| compound | system | method | remark | energy released on relaxing charge state 0 from the equilibrium geometry of charge state -1 to its own [eV] | Huang–Rhys factor in charge state 0, starting from the geometry of charge state -1 |
|---|---|---|---|---|---|
| rhombohedral AlLaO3 | La-site Ca, overall spin moment 1 μB when the defect charge is 0, 0 μB when it is -1 | HSE | from an extrapolated curve; such values missed their lab check | 0.73 | 28 |